Calculated properties

Crystal  Space group  Theory  Magnetic moment per atom [μ_B/atom]
HgAg₂GeTeSe₃  #8  r2SCAN+rVV10  0.00